First-principles data

Formula; System; Theory; Remark; log10 uptake-rate ratio, Mo(110) over Si₃N₄, at 250 °C (lower bound); log10 uptake-rate ratio, Mo(110) over Si₃N₄, at 400 °C (lower bound); log10 uptake-rate ratio, Mo(110) over Si₃N₄, at 550 °C (lower bound); Maximum log10 ratio of uptake rates, Mo(110) over Si₃N₄, at 250 °C (upper bound); Maximum log10 ratio of uptake rates, Mo(110) over Si₃N₄, at 400 °C (upper bound); Maximum log10 ratio of uptake rates, Mo(110) over Si₃N₄, at 550 °C (upper bound)
bare Mo(110) versus amorphous Si3N4 with 4.3 NH2 and 4.3 NH per nm²; "initial uptake of MoO2Cl2 after the inhibitor benzotriazole (100 Pa; a full layer wherever it stays), precursor at 10 Pa"; transition-state theory on rev-vdW-DF2//r²SCAN+rVV10 (no better than guessing on published processes); "this method missed its lab check on sticking probabilities; first steps on ideal surfaces, not a film's selectivity; one patch of a glass that a learned potential made; the limits are for a further step that takes 1 s or no time; the slab has a lower form; this approach missed its lab check on selectivity; uptake on Mo(110) may be too high; uptake on Si3N4 may be too high"; 13.3; 11.4; 6.4; 15.2; 12.9; 11.3